Computed values

crystal, system, theory, remark, number of free electrons donated by each dopant atom
hexagonal 2H-WSe2 (P63/mmc) with Se sites 2.08% occupied by Cl (6.7×10²⁰ dopants/cm³), "ordered uncharged dopants in a bulk layered crystal, r2SCAN+rVV10-optimized lattice of the undoped material, spin-orbit effects ignored", LAK on r2SCAN+rVV10 geometries, not checked against measurements, 1
"Si-doped GaAlAs2 (P-4m2, 6.25% of Ga sites substituted, 6.8×10²⁰ cm⁻³)", "periodically doped ordered alloy, neutral impurities, r2SCAN cell parameters from before doping, excluding SOC", LAK on r2SCAN geometries, not checked against measurements, 1